## bare Mo(110) versus bare amorphous HfO2, initial uptake of MoCl5 after the inhibitor aniline (100 Pa; a full layer wherever it stays), under 10 Pa of precursor
transition-state theory on rev-vdW-DF2//r²SCAN+rVV10 (no better than guessing on published processes) results
remark: this method missed its lab check on sticking probabilities; first steps on ideal surfaces, not a film's selectivity; one patch of a glass that a learned potential made; the limits are for a further step that takes 1 s or no time; this approach missed its lab check on selectivity; uptake on bare HfO2 may be too high
lower limit of log10 of the uptake rate on Mo(110) over that on bare HfO2 (250 °C): -2.9
upper limit of log10 of the uptake rate on Mo(110) over that on bare HfO2 (250 °C): 0.0